Computed values

Calculations on the reaction H* + Cl* → HCl(g) (recombinative desorption) at neighbouring atoms of two dimers in one row (Si-H and Ge-Cl) on otherwise H-covered Si(001)-2×1 (2.36 nm² cell) with transition-state theory on HSE06-D3(BJ)//r2SCAN+rVV10 (remark: r2SCAN+rVV10 missed its lab check on barriers; a lower path may exist; the saddle may be that of another motion) yield a base-10 logarithm of the barrier-crossing rate constant in s⁻¹ at 400 °C of -5.1, a base-10 logarithm of the barrier-crossing rate constant in s⁻¹ at 600 °C of -0.5, a base-10 logarithm of the barrier-crossing rate constant in s⁻¹ at 800 °C of 2.3 and a base-10 logarithm of the barrier-crossing rate constant in s⁻¹ at 1000 °C of 4.3.
With DFT-r2SCAN, we obtain for Mo_i in amorphous Pd80Si20 (inserted into the largest voids, then relaxed, average over sites) (remark: not checked against measurements; a learned potential made the glass; the electronic state varies in some hops) a solution energy at the saddle point of the lowest-barrier hop, relative to bulk Mo of 2.45 eV.
With r2SCAN+rVV10, we obtain for the reaction Si-N + H2S → Si-SH + H-N of one molecule with one Si-N bond in hydrogenated amorphous silicon carbonitride (SiCN:H) with 39% H (modelled as Si36N22C28H54) (at one 1.71 Å bond picked for a low transition state, with the attacked Si bonded to 4 N, and the leaving N to 1 H and 2 Si at angles of 112° and 127° to the bond) (remark: this method missed its lab check on reaction energies; the glass is a bond-switching model; the attacked bond doesn't fully break; the product is barely a minimum) a reaction Gibbs energy at 25 °C and 1 bar partial pressure of each gas of 0.78 eV, a reaction Gibbs energy at 400 °C and 1 bar partial pressure of each gas of 1.39 eV and a reaction Gibbs energy at 900 °C and 1 bar partial pressure of each gas of 2.17 eV.
With PBEsol on r2SCAN geometries, we obtain for Ru-site Ti in amorphous Ru70Ta30 (site average) (remark: the same calculation in r2SCAN missed its lab check; a learned potential made the glass; only 2 sites gave a value; sites were chosen for an easy hop of the host's atom) a vacancy-mechanism activation energy referenced to Ru self-diffusion, ΔEm − Eb with Eb positive for attraction of -0.64 eV.
With LAK on r2SCAN geometries, we obtain for an O atom (bonded to 3 Ga; 2.85 Å from the defect) at interstitial H (charge -1; as H on metal; nearest metals In at 1.7 Å, Ga at 2.5 Å, Ga at 2.6 Å, Ga at 3.3 Å and Ga at 3.3 Å) in amorphous In-Ga-Zn oxide (In:Ga:Zn = 2:2:1) (remark: such values missed their lab check; a learned potential made the glass; the structure isn't a minimum in HSE06; usually not the lowest form at this charge) a C_Q(¹⁷O) of 6.02 MHz.
Calculations on an O atom (bonded to 1 In and 2 Ga; 3.82 Å from the defect) at interstitial H (charge +1; as a hydroxyl; nearest metals Ga at 2.4 Å, Ga at 2.4 Å, Ga at 2.7 Å, Ga at 2.8 Å and Ga at 3.0 Å) in amorphous InGaO_x (In/Ga = 1/2) with DFT-r2SCAN (remark: such values missed their lab check; a learned potential made the glass; includes a lasting rearrangement of the glass; the sign means little, as η is near 1) yield a C_Q(¹⁷O) of 4.68 MHz and a quadrupolar asymmetry parameter ηQ of 0.98.
Calculations on the reaction PH3(g) → PH2* + H* (dissociative adsorption; PH2 goes to the Ga atom and H to the Ge atom) at the two atoms of one dimer (bare Ge and bare Ga) on unpassivated, adsorbate-free Ge(001) surface, 2×1 (surface cell area 2.56 nm²) with r2SCAN+rVV10 yield a transition-state interatomic distance of the P–Ga bond made in the reaction of 2.40 Å, a transition-state interatomic distance of the H–Ge bond made in the reaction of 1.83 Å, a d(P–H) at the TS (bond cleaved) of 1.72 Å and a lower bound on ν_imag at the transition state of 867 cm⁻¹.
With one-shot HSE06 on r2SCAN+rVV10 orbitals and geometries, we obtain for a free-standing (100) slab of antipolar orthorhombic (Pbca) ZrO2 with 5 cation layers (indices in the a, b, c = 10.1, 5.3, 5.1 Å setting, adsorbate-free) (remark: not checked against measurements; it may have no barrier to the lower form; only metastable) a surface energy γ (mean of both faces) of 1.81 J/m2 and a ΔE_tot w.r.t. the bulk P21/c phase of 660.8 meV per cation.
Calculations on an isolated neutral Ca–Lu atom pair (lowest electronic state found, relative to the separated-atom limit) with scalar-relativistic PBE0 (remark: not checked against measurements) yield an interaction energy at a separation of 0.3 Å of 8142.6 eV, an interaction energy at a separation of 0.35 Å of 5420.1 eV, an interaction energy at a separation of 0.4 Å of 3723.1 eV, an interaction energy at a separation of 0.45 Å of 2595.6 eV, an interaction energy at a separation of 0.5 Å of 1847.7 eV and an interaction energy at a separation of 0.6 Å of 1007.1 eV.
With rev-vdW-DF2, we obtain for the bond scission of adsorbed CH3CHOH that gives CH2CHOH* and H* on copper (111) a breaking C-H bond distance at the TS of 1.46 Å, a magnitude of the TS imaginary frequency with the slab atoms held fixed of 937 cm⁻¹, a net Bader charge of the adsorbate at the transition state of 0.15 e and a ZPE difference between transition state and initial state of -0.20 eV.
Calculations on the manganese interstitial (Mn_i) in ZB InAs (dopant-favourable growth limit, μ_Mn − μ_Mn(elemental) = -0.33 eV) with r2SCAN+rVV10 with HSE06 band edges (remark: a lower state may be missing; not checked against measurements) yield an energy of formation for net charge +2 with the electron chemical potential at the VBM of -0.06 eV and a ΔHf (EF = E_VBM + Eg/2) of 0.37 eV.
With PBEsol ΔSCF on r2SCAN+rVV10 geometries, we obtain for an F atom (bonded to Ti of the surface; one of 3 alike) of reacted SF6 (split into F3S (on Si) and 3 × F (on Ti)) on clean (001) face of TiSi2 in the C54 structure (adsorbed at a surface density of 0.64 × 10¹⁴ per cm²) (remark: not checked against measurements; the thin slab distorts; the surface is metastable, as it has a lower form; other products may be lower) a F 1s CLS vs. S-bonded F in gas-phase SF6 (WF of the adsorbate-free surface added) of -7.06 eV.